At the HSE level, NbVSe5 (C2) (remark: doubtful: the cell and its end members may not have kept one structure) shows an energy of mixing from Nb2Se5 and V2Se5 in the C2/c structure of 188.7 meV/atom.